Simulation summary

compound  case  method  remark  electric quadrupole interaction constant C_Q(⁶⁷Zn) [MHz]
amorphous InGaZnO4  Zn atom (bonded to 4 O; 3.16 Å from the defect) at interstitial H (charge -1; as a hydroxyl; nearest metals Zn at 2.4 Å, Ga at 2.5 Å, Ga at 2.5 Å, In at 2.7 Å and Zn at 3.2 Å)  LAK on r2SCAN geometries  such values missed their lab check; a learned potential made the glass; metals trap two of the electrons, and in HSE06 such forms are almost never as stable as charge +1; includes a lasting rearrangement of the glass  -33.2